PdTeI (P4_2/mmc) by PBEsol+SOC → temperature coefficient of resistance (TCR) at room temperature 0.34 % per K, electrical resistivity at 77 K 9.7 μΩ cm, ρ_wire (8 nm, 300 K, best of three axes) 19 μΩ cm, electronic mean free path λ at room temperature weighted by contribution to the current 5.0 nm, Drude momentum relaxation time at room temperature 7.5 fs, electronic thermal conductivity κe at room temperature estimated using the Wiedemann-Franz law 16 W m-1 K-1
Ti6Pd7Al16 (Fm-3m) by r2SCAN → temperature coefficient of resistance (TCR) at room temperature 0.36 % per K, electrical resistivity at 77 K 15 μΩ cm, ρ_wire (8 nm, 300 K, best of three axes) 130 μΩ cm, electronic mean free path λ at room temperature weighted by contribution to the current 5.3 nm, Drude momentum relaxation time at room temperature 8.3 fs, electronic thermal conductivity κe at room temperature estimated using the Wiedemann-Franz law 9.0 W m-1 K-1
YPt5Sb (P4/mmm) by PBEsol+SOC → temperature coefficient of resistance (TCR) at room temperature 0.35 % per K, electrical resistivity at 77 K 4.3 μΩ cm, ρ_wire (8 nm, 300 K, best of three axes) 49 μΩ cm, electronic mean free path λ at room temperature weighted by contribution to the current 33 nm, Drude momentum relaxation time at room temperature 46 fs, electronic thermal conductivity κe at room temperature estimated using the Wiedemann-Franz law 35 W m-1 K-1
CrB-type YSi (Cmcm) by r2SCAN → temperature coefficient of resistance (TCR) at room temperature 0.39 % per K, electrical resistivity at 77 K 2.7 μΩ cm, ρ_wire (8 nm, 300 K, best of three axes) 17 μΩ cm, electronic mean free path λ at room temperature weighted by contribution to the current 8.3 nm, Drude momentum relaxation time at room temperature 14 fs, electronic thermal conductivity κe at room temperature estimated using the Wiedemann-Franz law 31 W m-1 K-1
ZrCu2Zn3 (P6/mmm) by r2SCAN → temperature coefficient of resistance (TCR) at room temperature 0.35 % per K, electrical resistivity at 77 K 5.1 μΩ cm, ρ_wire (8 nm, 300 K, best of three axes) 29 μΩ cm, electronic mean free path λ at room temperature weighted by contribution to the current 6.7 nm, Drude momentum relaxation time at room temperature 9.1 fs, electronic thermal conductivity κe at room temperature estimated using the Wiedemann-Franz law 29 W m-1 K-1
DyNiIn2 (Cmcm) by r2SCAN → temperature coefficient of resistance (TCR) at room temperature 0.35 % per K, electrical resistivity at 77 K 4.7 μΩ cm, ρ_wire (8 nm, 300 K, best of three axes) 30 μΩ cm, electronic mean free path λ at room temperature weighted by contribution to the current 8.9 nm, Drude momentum relaxation time at room temperature 15 fs, electronic thermal conductivity κe at room temperature estimated using the Wiedemann-Franz law 31 W m-1 K-1
Ta3W (P4/mmm) by r2SCAN → temperature coefficient of resistance (TCR) at room temperature 0.35 % per K, electrical resistivity at 77 K 1.9 μΩ cm, ρ_wire (8 nm, 300 K, best of three axes) 17 μΩ cm, electronic mean free path λ at room temperature weighted by contribution to the current 5.4 nm, Drude momentum relaxation time at room temperature 6.6 fs, electronic thermal conductivity κe at room temperature estimated using the Wiedemann-Franz law 66 W m-1 K-1
LaRhAl4Si2 (P4/mmm) by r2SCAN → temperature coefficient of resistance (TCR) at room temperature 0.38 % per K, electrical resistivity at 77 K 4.6 μΩ cm, ρ_wire (8 nm, 300 K, best of three axes) 51 μΩ cm, electronic mean free path λ at room temperature weighted by contribution to the current 7.1 nm, Drude momentum relaxation time at room temperature 9.8 fs, electronic thermal conductivity κe at room temperature estimated using the Wiedemann-Franz law 21 W m-1 K-1
MgCu4In (F-43m) by r2SCAN → temperature coefficient of resistance (TCR) at room temperature 0.36 % per K, electrical resistivity at 77 K 1.6 μΩ cm, ρ_wire (8 nm, 300 K, best of three axes) 20 μΩ cm, electronic mean free path λ at room temperature weighted by contribution to the current 11 nm, Drude momentum relaxation time at room temperature 11 fs, electronic thermal conductivity κe at room temperature estimated using the Wiedemann-Franz law 82 W m-1 K-1
Ti3Se (Cmcm) by r2SCAN → temperature coefficient of resistance (TCR) at room temperature 0.38 % per K, electrical resistivity at 77 K 11 μΩ cm, ρ_wire (8 nm, 300 K, best of three axes) 110 μΩ cm, electronic mean free path λ at room temperature weighted by contribution to the current 3.0 nm, Drude momentum relaxation time at room temperature 11 fs, electronic thermal conductivity κe at room temperature estimated using the Wiedemann-Franz law 8.4 W m-1 K-1
CrB-type SrSi (Cmcm) by r2SCAN → temperature coefficient of resistance (TCR) at room temperature 0.38 % per K, electrical resistivity at 77 K 5.2 μΩ cm, ρ_wire (8 nm, 300 K, best of three axes) 44 μΩ cm, electronic mean free path λ at room temperature weighted by contribution to the current 11 nm, Drude momentum relaxation time at room temperature 23 fs, electronic thermal conductivity κe at room temperature estimated using the Wiedemann-Franz law 18 W m-1 K-1
CaF2-type NiSi2 by r2SCAN → temperature coefficient of resistance (TCR) at room temperature 0.39 % per K, electrical resistivity at 77 K 1.4 μΩ cm, ρ_wire (8 nm, 300 K, best of three axes) 23 μΩ cm, electronic mean free path λ at room temperature weighted by contribution to the current 14 nm, Drude momentum relaxation time at room temperature 15 fs, electronic thermal conductivity κe at room temperature estimated using the Wiedemann-Franz law 63 W m-1 K-1
Pd3Te2 (Cmcm) by r2SCAN → temperature coefficient of resistance (TCR) at room temperature 0.34 % per K, electrical resistivity at 77 K 8.2 μΩ cm, ρ_wire (8 nm, 300 K, best of three axes) 38 μΩ cm, electronic mean free path λ at room temperature weighted by contribution to the current 3.7 nm, Drude momentum relaxation time at room temperature 5.5 fs, electronic thermal conductivity κe at room temperature estimated using the Wiedemann-Franz law 19 W m-1 K-1
YCu4Al8 (I4/mmm) by r2SCAN → temperature coefficient of resistance (TCR) at room temperature 0.39 % per K, electrical resistivity at 77 K 1.6 μΩ cm, ρ_wire (8 nm, 300 K, best of three axes) 33 μΩ cm, electronic mean free path λ at room temperature weighted by contribution to the current 14 nm, Drude momentum relaxation time at room temperature 18 fs, electronic thermal conductivity κe at room temperature estimated using the Wiedemann-Franz law 54 W m-1 K-1
Ni3N (P6_322) by r2SCAN → temperature coefficient of resistance (TCR) at room temperature 0.39 % per K, electrical resistivity at 77 K 3.7 μΩ cm, ρ_wire (8 nm, 300 K, best of three axes) 24 μΩ cm, electronic mean free path λ at room temperature weighted by contribution to the current 6.2 nm, Drude momentum relaxation time at room temperature 19 fs, electronic thermal conductivity κe at room temperature estimated using the Wiedemann-Franz law 26 W m-1 K-1
NdCuAl3 (I4mm) by r2SCAN → temperature coefficient of resistance (TCR) at room temperature 0.38 % per K, electrical resistivity at 77 K 1.7 μΩ cm, ρ_wire (8 nm, 300 K, best of three axes) 38 μΩ cm, electronic mean free path λ at room temperature weighted by contribution to the current 18 nm, Drude momentum relaxation time at room temperature 20 fs, electronic thermal conductivity κe at room temperature estimated using the Wiedemann-Franz law 62 W m-1 K-1
B19 WIr by PBEsol+SOC → temperature coefficient of resistance (TCR) at room temperature 0.36 % per K, electrical resistivity at 77 K 1.9 μΩ cm, ρ_wire (8 nm, 300 K, best of three axes) 18 μΩ cm, electronic mean free path λ at room temperature weighted by contribution to the current 7.6 nm, Drude momentum relaxation time at room temperature 11 fs, electronic thermal conductivity κe at room temperature estimated using the Wiedemann-Franz law 58 W m-1 K-1
CaRh6As4 (P-6m2) by r2SCAN → temperature coefficient of resistance (TCR) at room temperature 0.36 % per K, electrical resistivity at 77 K 11 μΩ cm, ρ_wire (8 nm, 300 K, best of three axes) 84 μΩ cm, electronic mean free path λ at room temperature weighted by contribution to the current 3.4 nm, Drude momentum relaxation time at room temperature 8.2 fs, electronic thermal conductivity κe at room temperature estimated using the Wiedemann-Franz law 12 W m-1 K-1
YZr2N3 (I4/mmm) by r2SCAN → temperature coefficient of resistance (TCR) at room temperature 0.42 % per K, electrical resistivity at 77 K 2.2 μΩ cm, ρ_wire (8 nm, 300 K, best of three axes) 32 μΩ cm, electronic mean free path λ at room temperature weighted by contribution to the current 5.2 nm, Drude momentum relaxation time at room temperature 5.5 fs, electronic thermal conductivity κe at room temperature estimated using the Wiedemann-Franz law 32 W m-1 K-1
hexagonal OsB2 by r2SCAN → temperature coefficient of resistance (TCR) at room temperature 0.40 % per K, electrical resistivity at 77 K 6.8 μΩ cm, ρ_wire (8 nm, 300 K, best of three axes) 36 μΩ cm, electronic mean free path λ at room temperature weighted by contribution to the current 3.7 nm, Drude momentum relaxation time at room temperature 7.1 fs, electronic thermal conductivity κe at room temperature estimated using the Wiedemann-Franz law 15 W m-1 K-1
MoAlB MAB phase by r2SCAN → temperature coefficient of resistance (TCR) at room temperature 0.44 % per K, electrical resistivity at 77 K 1.8 μΩ cm, ρ_wire (8 nm, 300 K, best of three axes) 24 μΩ cm, electronic mean free path λ at room temperature weighted by contribution to the current 12 nm, Drude momentum relaxation time at room temperature 23 fs, electronic thermal conductivity κe at room temperature estimated using the Wiedemann-Franz law 34 W m-1 K-1
testibiopalladite (PdSbTe) by r2SCAN → temperature coefficient of resistance (TCR) at room temperature 0.35 % per K, electrical resistivity at 77 K 5.6 μΩ cm, ρ_wire (8 nm, 300 K, best of three axes) 62 μΩ cm, electronic mean free path λ at room temperature weighted by contribution to the current 8.0 nm, Drude momentum relaxation time at room temperature 12 fs, electronic thermal conductivity κe at room temperature estimated using the Wiedemann-Franz law 25 W m-1 K-1
hexagonal ScRuSi by r2SCAN → temperature coefficient of resistance (TCR) at room temperature 0.40 % per K, electrical resistivity at 77 K 8.7 μΩ cm, ρ_wire (8 nm, 300 K, best of three axes) 42 μΩ cm, electronic mean free path λ at room temperature weighted by contribution to the current 4.1 nm, Drude momentum relaxation time at room temperature 9.3 fs, electronic thermal conductivity κe at room temperature estimated using the Wiedemann-Franz law 8.3 W m-1 K-1
Mg3Pt2Au (P4/mmm) by PBEsol+SOC → temperature coefficient of resistance (TCR) at room temperature 0.35 % per K, electrical resistivity at 77 K 1.2 μΩ cm, ρ_wire (8 nm, 300 K, best of three axes) 16 μΩ cm, electronic mean free path λ at room temperature weighted by contribution to the current 28 nm, Drude momentum relaxation time at room temperature 23 fs, electronic thermal conductivity κe at room temperature estimated using the Wiedemann-Franz law 130 W m-1 K-1